Computed values

An indium–beryllium defect pair (In_Ga–Be_i) in wurtzite GaN (charge +2, Cs symmetry, local vibrational mode: the highest of 5, mainly a stretch of N-Be) was studied in r2SCAN meta-GGA, where its share of the mode's kinetic energy (on the defect's Be) equals 0.65, its share of the mode's kinetic energy (on an N 1.63 Å from the defect's Be) equals 0.26 and its angle of the motion from the c axis (for the defect's Be) equals 90 degrees.